Formula; Space group; Theory; Frequency of the lowest Γ-point optical mode (negative values denote imaginary frequencies) [cm-1]
V2Pd; Fmmm; HSE12s; 52.71